Computed values

clean (001)-oriented monoclinic HfO2 surface, surface O atom (bonded to H and 2 Hf; donating an H bond to O; level with the adsorbate-free surface's top heavy atom) beside reacted iPrOH (split into C3H7O (on Hf) and H (on O)), surface coverage 0.95 nm⁻² by r2SCAN ΔSCF on r2SCAN+rVV10 geometries (remark: its lab check passed, but had no case like this; the surface is metastable, as it has a lower form; other products may be lower) → O 1s binding energy (referenced to the vacuum level of the adsorbate-free surface, calibrated to one measured line) 537.29 eV, O 1s relative binding energy (substrate line set to zero) 1.25 eV, ΔBE_initial(O 1s) vs. substrate peak 0.35 eV, O 1s core-level shift from the substrate line (final-state part only) 0.90 eV
amorphous SiO2 with 4.1 OH groups/nm², O atom (in C12H28HfO4; bonded to C and Hf; O-C 1.41 Å, O-Hf 1.94 Å) of reacted Hf(OiPr)4 (split into C9H21HfO3 (on O) and C3H7O (on Si)), surface coverage 0.34 nm⁻² by HSE06 ΔSCF on r2SCAN+rVV10 geometries (remark: its lab check passed, but had no case like this; one small patch, and a learned potential made the glass; the surface is metastable, as it has a lower form; other products may be lower) → O 1s binding energy (referenced to the vacuum level of the adsorbate-free surface, calibrated to one measured line) 535.68 eV, O 1s relative binding energy (substrate line set to zero) -2.49 eV
bare, unpassivated (1-102) surface of the α polymorph of Al2O3, surface O atom (bonded to 2 Al, and to Si of the adsorbate; 0.3 Å above the adsorbate-free surface's top heavy atom) beside reacted SiMe3Cl (split into C3H9Si (on O) and Cl (on Al)), surface coverage 0.82 nm⁻² by PBEsol ΔSCF on r2SCAN+rVV10 geometries (remark: its lab check passed, but had no case like this; other products may be lower) → O 1s binding energy (referenced to the vacuum level of the adsorbate-free surface, calibrated to one measured line) 537.18 eV, O 1s relative binding energy (substrate line set to zero) 1.05 eV
hydroxylated wurtzite ZnO(0001), with 5.6 bridging OH per nm², surface O atom (bonded to H and 2 Zn; donating an H bond to O; 0.2 Å above the adsorbate-free surface's top heavy atom; one of 2 alike) beside intact adsorbed N2H4, coverage 0.92 per nm² by r2SCAN ΔSCF on r2SCAN+rVV10 geometries (remark: the slab has an unscreened polarization field; the slab's own field lowers the top's lines by roughly 0.2 eV against the substrate's; a bond of the surface opens) → O 1s binding energy (referenced to the vacuum level of the adsorbate-free surface, calibrated to one measured line) 534.03 eV, O 1s relative binding energy (substrate line set to zero) 0.76 eV, ΔBE_initial(O 1s) vs. substrate peak -0.16 eV